DFT results

## TiSi2 (Fddd), Be on Si's site
r2SCAN meta-GGA results
Bader charge of Be: 0.94 e
magnetic moment of Be: 0 μB
relaxation volume: -0.9 Å³
shortest Be-Si distance: 2.44 Å
shortest Be-Ti distance: 2.56 Å